Calculated properties

r²SCAN gives tetragonal SrCu4Sb2 (P42/mnm) a bandwidth of hyperbolic dispersion of 0.00 eV and an avg. Im ε_inter for λ from 800 to 2500 nm of 23.

r²SCAN predicts that Ca2Cu3Ga4 (Fmmm) has a bandwidth of hyperbolic dispersion of 0.00 eV and an avg. Im ε_inter for λ from 800 to 2500 nm of 50.

r²SCAN predicts that AgZn2Al (R-3m) has a bandwidth of hyperbolic dispersion of 0.00 eV and an avg. Im ε_inter for λ from 800 to 2500 nm of 60.

r²SCAN gives hexagonal Ba2LaZn6 (P6/mmm) a bandwidth of hyperbolic dispersion of 0.00 eV and an avg. Im ε_inter for λ from 800 to 2500 nm of 39.

r²SCAN predicts that tetragonal HfNi5Sb (P4/mmm) has a bandwidth of hyperbolic dispersion of 0.00 eV and an avg. Im ε_inter for λ from 800 to 2500 nm of 44.

r²SCAN gives Ti2TaAg (P4/mmm) a bandwidth of hyperbolic dispersion of 0.00 eV and an avg. Im ε_inter for λ from 800 to 2500 nm of 50.

r²SCAN predicts that tetragonal Mg4NiAg (P4/mmm) has a bandwidth of hyperbolic dispersion of 0.00 eV and an avg. Im ε_inter for λ from 800 to 2500 nm of 21.

r²SCAN predicts that Ca2Pt3CuGe4 (P-4m2) has a bandwidth of hyperbolic dispersion of 0.00 eV and an avg. Im ε_inter for λ from 800 to 2500 nm of 38.

r²SCAN predicts that monoclinic Zr5Ir2 (C2/c) has a bandwidth of hyperbolic dispersion of 0.00 eV and an avg. Im ε_inter for λ from 800 to 2500 nm of 46.

r²SCAN gives orthorhombic Y3Pd4Si4 (Immm) a bandwidth of hyperbolic dispersion of 0.00 eV and an avg. Im ε_inter for λ from 800 to 2500 nm of 36.

r²SCAN gives tetragonal CaPd2PtB (P4/mmm) a bandwidth of hyperbolic dispersion of 0.00 eV and an avg. Im ε_inter for λ from 800 to 2500 nm of 18.

r²SCAN gives Ca3HfTa3N8 (R-3m) a bandwidth of hyperbolic dispersion of 0.00 eV and an avg. Im ε_inter for λ from 800 to 2500 nm of 1.9.

r²SCAN predicts that D019 Ni3Sn has a bandwidth of hyperbolic dispersion of 0.00 eV and an avg. Im ε_inter for λ from 800 to 2500 nm of 44.

r²SCAN predicts that tetragonal Sr2Pt3InSn4 (P-4m2) has a bandwidth of hyperbolic dispersion of 0.00 eV and an avg. Im ε_inter for λ from 800 to 2500 nm of 27.

r2SCAN+rVV10 gives monoclinic AuTe2Se (C2/m) a bandwidth of hyperbolic dispersion of 0.00 eV and an avg. Im ε_inter for λ from 800 to 2500 nm of 55.

r²SCAN predicts that rhombohedral MgCu4Ge2 (R-3m) has a bandwidth of hyperbolic dispersion of 0.00 eV and an avg. Im ε_inter for λ from 800 to 2500 nm of 33.